DFT results

compound; space group; theory; result
BaSrZr2O6; Fm-3m; DFT (PBEsol); "crystal density 5.811 g/cm3; mean nearest-neighbour (NN) spacing 2.252 Å"
rhombohedral Co₃Ca₃B₄O₁₂; R3, no. 146; PBE+U; "a 8.544 Å; cell parameter along the c axis 12.70 Å"